Formula & Space group & System & Functional & Remark & MFP below which phonons contribute 50% of the lattice thermal conductivity [nm] \\
\hline
ZnInGaO4 & R3m & Sn on Zn's site, ordered model, charge +2, no free-carrier scattering, 1e20 defects/cm³, 300 K, relaxation-time approximation & HSE06 (partly with r2SCAN force constants) + T-matrix and Boltzmann transport & the same calculation in r2SCAN missed its lab check on dopants that give free carriers; the defect's scattering is probably a little low; the real, disordered material conducts heat much less well & 190 \\